Computed values

adsorbate-free Ru (0001) facet, surface Ru atom (bonded to H and 9 Ru, and to C of the adsorbate; level with the adsorbate-free surface's top heavy atom) beside intact adsorbed CH2, θ = 0.99 nm⁻² | r2SCAN on r2SCAN+rVV10 geometries | Ru Bader charge (ground state): 0.09 e | final-state Bader charge of Ru, including the core-hole charge: -0.20 e